Simulation summary

At the LAK on r²SCAN geometries level, a Zn atom (bonded to 4 O; 3.41 Å from the defect) at an O vacancy (charge 0; the missing O was bonded to 2 In and 1 Ga; nearest metals Ga at 1.9 Å, In at 1.9 Å, In at 2.4 Å, Zn at 3.3 Å and Zn at 3.4 Å) in low-density a-InGaZnO4 (ρ = 4.75 g/cm³) (remark: such values missed their lab check; a learned potential made the glass; the structure isn't a minimum in HSE06) shows a C_Q(⁶⁷Zn) of 20.4 MHz.